Computed values

* Ac3AgHfS7 in P63: HSE06 volume per atom 25.7 Å³ per atom